We ran r2SCAN+rVV10 on adsorbed CH3F on a bare monoclinic HfO2 (-111) surface (adsorbed without dissociation, 0.76/nm²) and found that its shortest bond from adsorbate F to surface Hf is 2.31 Å, its largest change in C-F bond length on adsorption is 0.049 Å and its largest change in C-H bond length on adsorption is -0.004 Å.